First-principles data

a-InGaZnO4 (cooling rate 3 K/ps), In atom (with a share of the trapped electrons; neighbours O at 2.16, 2.26 and 2.43 Å; nearest metal Zn at 2.92 Å; 3.52 Å from the defect) at interstitial H (charge -1; as a hydroxyl; nearest metals Ga at 2.4 Å, In at 2.7 Å, Ga at 2.7 Å, In at 2.9 Å and Ga at 3.2 Å) by r2SCAN (remark: not checked against measurements; a learned potential made the glass; it may ionize in a larger cell; metals trap two of the electrons, and in HSE06 such forms are almost never as stable as charge +1; without the cell's charged background, about 0.2 eV higher per unit of positive charge; with the core hole its sign may differ) → In 1s binding energy shift without final-state effects, relative to the In average in the defect-free film 0.36 eV, initial-state In 1s core-level binding energy shift relative to the same atom in the defect-free structure 0.34 eV